Computed values

| crystal | space group | case | functional | remark | substitution energy E_sub [eV] |
|---|---|---|---|---|---|
| ordered Cd0.125Hg0.25Zn0.625S | P3m1, no. 156 | Sb_S center (site 5 of 8), 1 in 24 | MACE-MPA-0 (machine-learned potential) | - | 2.43 |
| Mo2Ru3Co3 | P-6m2, no. 187 | Nb_Mo center (site 2 of 2), 1 in 6 | PBEsol | - | -0.25 |
| beta-Li3TaO4 | C2/c | Se substituting for O (site 4 of 4), 1 in 16 | HSE06 | doubtful: it includes the strain energy of another functional's geometry | 4.75 |
| NiAl3 | Pnma, no. 62 | Ga_Ni center, 1 in 8 | r2SCAN | - | 2.36 |
| rock-salt ScN | Fm-3m, no. 225 | Y_Sc center, 1 in 27 | PBEsol | - | 1.01 |
| Sr2Rh3Sn | R-3m, no. 166 | Na_Sr center, 1 in 8 | r2SCAN | - | 1.07 |
| ordered Ta0.9375Nb0.0625 | Cmmm, no. 65 | Ti_Ta center (site 2 of 7), 1 in 45 | r2SCAN | - | 0.18 |
| ordered InP0.4As0.6 | C2, no. 5 | Te_P center, 1 in 6 | PBEsol | - | 0.53 |
| Ti2TaCo7Pt2 | P2/m, no. 10 | Rh_Co center (next to 8 Co, 2 Ta and 2 Ti), 1 in 14 | SevenNet-l3i5 (machine-learned potential) | - | -0.30 |
| WAl4 | Cm, no. 8 | In_Al center (site 2 of 7), 1 in 24 | PBEsol | - | 0.96 |
| Ba2Rh3PdSb4 | C222, no. 21 | Ge_Sb center (site 2 of 3), 1 in 12 | r2SCAN | - | 0.45 |
| TiSi2 | C2/c, no. 15 | Be_Si center (12-fold site), 1 in 20 | HSE06 | doubtful: it includes the strain energy of another functional's geometry | -0.12 |
| chalcopyrite ZnSnAs2 | - | Sc_Zn center, 1 in 8 | PBEsol | - | -0.39 |
| Ta3WS6Te2 | P1, no. 1 | P_S center (next to 2 Ta and 1 W), 1 in 24 | rVV10 | - | 2.00 |
| Au2Ag3In2 | C2/m | Pd substituting for Ag (next to 5 Ag, 4 Au and 3 In), 1 in 12 | LDA | doubtful: it includes the strain energy of another functional's geometry | -0.53 |
| ordered Sc0.25In0.5Al0.25N | P2/m, no. 10 | C_N center (next to 2 Al, 3 In and 1 Sc), 1 in 16 | LDA | doubtful: it includes the strain energy of another functional's geometry | 3.85 |
| Sr2HfPt4Ge3 | C222, no. 21 | Ir_Pt center (site 1 of 3), 1 in 12 | SevenNet-l3i5 (machine-learned potential) | - | 0.25 |
| K3YB2O6 | Pnnm, no. 58 | S_O center (site 2 of 2), 1 in 24 | SevenNet-0 (machine-learned potential) | - | 3.16 |
| Cs2SrSn2S4 | C2/m, no. 12 | Tl_Sn center, 1 in 6 | LDA | doubtful: it includes the strain energy of another functional's geometry | 0.61 |
| ordered Ge0.375Si0.625 | I-42m, no. 121 | Ga_Ge center (site 1 of 2), 1 in 12 | PBEsol | - | 0.48 |
| VRh | P4/mmm | Ge substituting for Rh, 1 in 16 | PBEsol | - | -0.30 |
| wurtz-kesterite Ag2ZnSiS4 | - | Sb_S center (site 2 of 4), 1 in 16 | SOGGA | doubtful: it includes the strain energy of another functional's geometry | 2.40 |
| Ca2Ir4CuGe3 | C222, no. 21 | Al_Ge center (4-fold site), 1 in 9 | PET-OMat-S (machine-learned potential) | - | -0.36 |
| Ca5Sb3 | P63/mcm, no. 193 | In_Sb center, 1 in 12 | LDA | - | 1.70 |
| Mg2ZrFeRh4 | P4/mmm, no. 123 | In_Mg center (site 2 of 2), 1 in 8 | PBEsol | - | -0.18 |
| ordered MoS0.5Se1.25Te0.25 | Pm, no. 6 | vanadium substituting for Mo (next to 2 S, 3 Se and 1 Te), 1 in 16 | rev-vdW-DF2 | doubtful: it includes the strain energy of another functional's geometry | -0.20 |
| Ba6PtNi | P-31c, no. 163 | Co_Pt center, 1 in 4 | PBEsol | - | 2.92 |
| LaW2Si2C | P4/mmm | Bi substituting for Si, 1 in 8 | r2SCAN | - | 2.24 |
| BaLaAgS3 | Cmcm, no. 63 | Sb_S center (5-fold site), 1 in 18 | HSE06 | doubtful: it includes the strain energy of another functional's geometry | 3.20 |
| ZrIr2Zn | Fm-3m, no. 225 | Au_Ir center, 1 in 16 | LDA | doubtful: it includes the strain energy of another functional's geometry | 1.13 |
| TiTa6W | Pm-3, no. 200 | Mn_Ti center, 1 in 4 | r2SCAN | - | -0.09 |
| CaGa3Al | I4mm | Zn substituting for Al, 1 in 9 | HSE06 | - | -0.19 |